Simulation summary

Compound & Method & Formation energy [eV per atom] \\
\hline
elpasolite Cs2NaHoF6 & PBE & -3.34 \\